Simulation summary

According to PET-OMAD-S+D3(BJ) (machine-learned potential), Ba2PdTe (Imma) has a K0 of 37 GPa.

According to OFR2, Co5Ga6 (No. 71) (remark: doubtful: it includes the strain energy of another functional's geometry) has a formation enthalpy of -0.29 eV per atom.